CoSi2 thermal ALD with alternating Co(CO)3(NO) and SiH4 pulses, Co(CO)3(NO) first, on CoSi2(110) with mixed Co–Si termination, doses: 10 Pa for 2 s then 100 Pa for 10 s, with 5 s purges; a mean-field microkinetic model on r²SCAN+rVV10//rev-vdW-DF2 (worse than guessing on published processes) (remark: this model missed its lab check; the model has no sink for the precursor's carbon, so any that stays limits growth; saturation is unsure, as dense layers rebuild the surface; no growth of CoSi2, with solid Si3N4 favoured; that may be false, as this functional puts deposition too far uphill); net Co GPC at 400 °C 0.00 atoms/nm²; net Si GPC at 400 °C 0.0068 atoms/nm²
thermal atomic layer deposition of Co on Co(0001) from CoH(PF3)4 and N2O, with CoH(PF3)4 dosed first, doses: 10 Pa for 2 s then 100 Pa for 10 s, with 5 s purges; a mean-field microkinetic model on optB88-vdW//rev-vdW-DF2 (worse than guessing on published processes) (remark: this model missed its lab check; unlimited, CVD-like growth from an endless supply of gas, with solid Co3O4 favoured); net Co GPC at 100 °C 0.18 atoms/nm²